DFT results

[r²SCAN+rVV10] manganese iron indium nitride (Mn2FeInN) (P4/mmm): density of states within about 0.4 eV of the Fermi level = 0.593 states/eV per atom, spin polarisation near the Fermi level = -43.22 %, largest spin moment on one atom = 3.269 μB